We ran DFT-r2SCAN on an O vacancy holding one H (charge 0; as H on metal; the missing O was bonded to 1 In and 2 Zn; nearest metals Zn at 1.9 Å, In at 2.4 Å, Zn at 2.9 Å, Ga at 3.1 Å and Ga at 3.4 Å) in amorphous InGaZnO4 of low density (5.24 g/cm³) (remark: not checked against measurements; a learned potential made the glass; the structure isn't a minimum in HSE06; this form is never the stable one in HSE06) and found that its standard deviation of the complete electron paramagnetic resonance line shape from hyperfine coupling to indium, gallium and hydrogen nuclei is 49.7 mT, its rms width of the whole ESR spectrum from In, Ga and H hyperfine coupling with the dominant nucleus omitted is 33.8 mT and its spin-density participation ratio normalised to a cell of about 170 atoms is 0.043.